Calculated properties

Q: What does TASK on r2SCAN+rVV10 geometries give for a shorted capacitor of polar (Pca21) Hf0.5Zr0.5O2 (001) between Ti-ended TiN(111) electrodes (8 cation planes thick, ordered alloy, rock-salt TiN strained to fit the film, abrupt single-domain model, polarization counted from cubic fluorite, with Ru in place of the metal of the electrode's first plane at its top interface, at the top electrode) (remark: the same calculation in r2SCAN+rVV10 missed its lab check; includes any change in the interface's bonding)?
A: The change in the electron barrier on polarization switching (pointing away from the electrode minus toward it) is -1.43 eV.